{"compound": "Ba2Ca2ZnCdS6", "space_group": "Amm2", "method": "r2SCAN", "remark": "doubtful: the cell and its end members may not have kept one structure", "E_mix (ref. BaCaZnS3 and BaCaCdS3, both Cmcm) [meV per atom]": 2.108}